DFT results

monoclinic Au3CoNi2O6 (space group C2/m, no. 12) by HISS (remark: not the ground state) → calculated Eg 0.00 eV
rhombohedral ScZnAlO4 (space group R3m, no. 160), [0001] axis strained uniaxially by -1.2% by mTASK → calculated Eg 5.16 eV